DFT results

We ran DFT (r2SCAN) on SrMgAgAu2 (I-4m2) and found that its wavelength of the reflectance dip is 610 nm and its reflectance at the local minimum of the reflection spectrum is 63 %.

When tetragonal intermetallic Sr2CaPt2 (P4/mbm, #127) is calculated with DFT (r2SCAN), the wavelength of the reflectance dip is 410 nm and the reflectance at the local minimum of the reflection spectrum is 36 %.

When hexagonal intermetallic PrCdGa (P-62m, #189) is calculated with DFT (r2SCAN), the wavelength of the reflectance dip is 720 nm and the reflectance at the local minimum of the reflection spectrum is 54 %.

We ran DFT (r2SCAN) on ScAuGa2 (P4/mmm) and found that its wavelength of the reflectance dip is 650 nm and its reflectance at the local minimum of the reflection spectrum is 57 %.